Simulation summary

## intermetallic Y2HgAl (space group P4/mmm)
GGA-PBEsol results
bulk modulus B: 71 GPa

## intermetallic TaWIr6 (space group P-6m2)
MACE-MPA-0 (machine-learned potential) results
bulk modulus B: 396 GPa

## cadmium mercury zinc selenide Cd3Hg2ZnSe6 (space group P3m1), using the Cd3Hg2ZnS6 cell parameters
Stillinger-Weber (force field) results
bulk modulus B: 78 GPa

## In5N2Sb3 (space group Imm2)
PET-OMAD-S (machine-learned potential) results
bulk modulus B: 61 GPa

## strontium lanthanum platinum phosphide SrLaPt2P2 (space group P-3m1)
PET-OMat-S (machine-learned potential) results
bulk modulus B: 92 GPa

## intermetallic Nb2TaAl (space group P4/mmm)
GGA-PBEsol results
bulk modulus B: 176 GPa

## Sr2Cr3O3S2 (space group Pbam)
PET-OMat-S (machine-learned potential) results
bulk modulus B: 66 GPa

## CuO (space group Fm-3m)
GGA-PBEsol results
bulk modulus B: 208 GPa

## Co2PtAl4 (space group R3m), R3m order with 75% unlike pairs
PET-OMat-S (machine-learned potential) results
bulk modulus B: 147 GPa

## SrFe2O6 (space group P63/mcm), on the lattice of SrRu2O6
MACE-MPA-0 (machine-learned potential) results
bulk modulus B: 52 GPa

## cobalt indium germanide CoInGe (space group P4/nmm)
MACE-MPA-0 (machine-learned potential) results
bulk modulus B: 72 GPa

## BeMg7S6Se2 (space group P3m1)
PET-MAD-S 1.6 (machine-learned potential) results
bulk modulus B: 57 GPa